DFT results

crystal	system	theory	remark	result
interstitially incorporated Sn in amorphous Zr41Si11N48	relaxation started from the biggest holes in the network, averaged over sites	PBEsol on r2SCAN geometries	the same calculation in r2SCAN missed its lab check; a learned potential made the glass; other atoms move most in some hops; single hops understate the barrier to diffusion	minimum single-hop barrier 1.21 eV; transition-state solution energy for the easiest hop, relative to bulk tin 2.17 eV
an extra Au atom in amorphous Ru80P20	relaxed from the largest voids, mean over sites	r2SCAN meta-GGA	this method missed its lab check; a learned potential made the glass; other atoms move most in some hops; single hops understate the barrier to diffusion	minimum single-hop barrier 1.61 eV
interstitially incorporated Bi in amorphous Ta50C25N25	relaxation started from the biggest holes in the network, averaged over sites	PBEsol on r2SCAN geometries	the same calculation in r2SCAN missed its lab check; a learned potential made the glass; other atoms move most in some hops; single hops understate the barrier to diffusion	minimum single-hop barrier 3.58 eV
an extra Ga atom in amorphous TaC	relaxed from the largest voids, mean over sites	r2SCAN meta-GGA	this method missed its lab check; a learned potential made the glass; the glass settled further at some sites; a lower path may be missing; other atoms move most in some hops; single hops understate the barrier to diffusion	minimum single-hop barrier 1.90 eV
interstitially incorporated Si in amorphous Ta40W35Si25	relaxation started from the biggest holes in the network, averaged over sites	RPBE on r2SCAN geometries	the same calculation in r2SCAN missed its lab check; a learned potential made the glass; the glass settled further at some sites; single hops understate the barrier to diffusion	minimum single-hop barrier 0.98 eV; transition-state solution energy for the easiest hop, relative to bulk silicon 1.08 eV